Computed values

Ru2Ni3Zn (P4/mmm, no. 123); DFT (PBEsol) (remark: doubtful); density of states within about 0.4 eV of the Fermi level 1.109 states/eV per atom
WTaCN (Pm, no. 6), +4.5% equibiaxial strain in (001), other strain components zero; DFT (r2SCAN); density of states within about 0.4 eV of the Fermi level 0.327 states/eV per atom; energy relative to the unstrained cell 102.2 meV/atom; mean in-plane stress, positive in tension 30.46 GPa
Hf4S2Se3Te3 (P3m1, no. 156), under uniaxial strain of +2% in the [1-100] direction; PBE+D3(BJ); density of states within about 0.4 eV of the Fermi level 0.185 states/eV per atom; energy relative to the unstrained cell 2.618 meV/atom; uniaxial stress, positive in tension 1.773 GPa
Nb2TaGeO8 (Pmm2); DFT (PBE); density of states within about 0.4 eV of the Fermi level 0.354 states/eV per atom
PdPt2Co3O6 (C2/m, no. 12), (001) in-plane biaxial strain of +2.4%; DFT (PBE); density of states within about 0.4 eV of the Fermi level 0.279 states/eV per atom
VW2NbS8 (P3m1), +2.25% biaxial strain in the (0001) plane; DFT (PBE) (remark: doubtful: the average over energy may be far from the value at the Fermi level itself, and can even change the other way); density of states within about 0.4 eV of the Fermi level 0.320 states/eV per atom; spin polarisation near the Fermi level -11.81 %
NbVO4 (Pmn21); DFT (PBE); density of states within about 0.4 eV of the Fermi level 0.437 states/eV per atom; spin polarisation near the Fermi level 69.20 %; largest spin moment on one atom 1.667 μB
Pb2SnSe3 (Pmmm, no. 47), at 4.5 gigapascals; DFT (PBE); density of states within about 0.4 eV of the Fermi level 0.390 states/eV per atom
NbV3O8 (C222, no. 21); DFT (PBE); density of states within about 0.4 eV of the Fermi level 0.586 states/eV per atom; spin polarisation near the Fermi level 95.10 %; largest spin moment on one atom 1.282 μB
TaSiCSn (P3m1, no. 156); rev-vdW-DF2; density of states within about 0.4 eV of the Fermi level 0.568 states/eV per atom
Tm4CdHgS8 (F-43m, no. 216); TPSS (remark: doubtful); density of states within about 0.4 eV of the Fermi level 1.168 states/eV per atom; spin polarisation near the Fermi level -87.40 %
Ni3C (Pnma); LDA (VWN); density of states within about 0.4 eV of the Fermi level 0.682 states/eV per atom